Computed values

| formula | space group | functional | formation energy [eV/atom] |
|---|---|---|---|
| hexagonal FeCo₁₁ | P6̄2m, no. 189 | r2SCAN | 0.04 |
| hexagonal CsSc₂PaS₄ | P6₃/mmc, no. 194 | r2SCAN | -1.93 |
| rhombohedral Na₂MgB₄ | R3̄m, no. 166 | r2SCAN | 0.04 |
| rhombohedral Ta₂BS₂ | R3̄m, no. 166 | PBEsol | -0.99 |
| rhombohedral K₃Ca₁₂Bi₄Se₃Br₉ | R32, no. 155 | r2SCAN | -1.81 |
| orthorhombic LaRh₂B₂ | Fddd, no. 70 | r2SCAN | -0.76 |
| Ac2Te3O12 | P21/c | HSE06 | -1.72 |
| tetragonal Sc₁₈Co₈Ga₄GeSi | P4/mmm, no. 123 | r2SCAN | -0.43 |
| tetragonal RbCdBrCl₂ | P4/mbm, no. 127 | r2SCAN+rVV10 | -1.68 |
| orthorhombic Ti₁₃W₂O₃₂ | Pmm2, no. 25 | r2SCAN+U | -3.07 |
| orthorhombic Zn₃GeO₂N₂ | Pmc2₁, no. 26 | HSE06 | -0.88 |
| cubic Fe₆Sn₂₃ | Fm3̄m, no. 225 | r2SCAN | 0.24 |
| cubic Ag₂₄BiO₄(PO₄)₇ | I23, no. 197 | HSEsol | -1.05 |
| cubic La₃CBi | Pm3̄m, no. 221 | r2SCAN+rVV10 | -0.66 |
| orthorhombic Sc₂Th₅S₈ | Immm, no. 71 | r2SCAN | -2.07 |
| monoclinic Mo₅OsSi₁₂ | C2/m, no. 12 | r2SCAN | -0.40 |
| Sc3HfC3 | Pm-3m | r2SCAN+rVV10 | -0.70 |
| tetragonal Mo₂TcSi | P4₂/mmc, no. 131 | r2SCAN+rVV10 | -0.29 |
| monoclinic LiBa₄NiW₂O₁₂ | C2/m, no. 12 | r2SCAN+U | -2.63 |
| orthorhombic Mo₉HgB₉ | Imma, no. 74 | r2SCAN | -0.46 |
| rhombohedral NaAcTe₂ | R3̄m, no. 166 | r2SCAN+rVV10 | -1.65 |
| tetragonal Nb₃NiIr₄ | I4/mmm, no. 139 | BEEF-vdW | -0.44 |
| Co3CuGe4 | Pm | PBEsol | -0.23 |
| tetragonal LiIn₂AsTe₂ | P4̄m2, no. 115 | r2SCAN+rVV10 | -0.61 |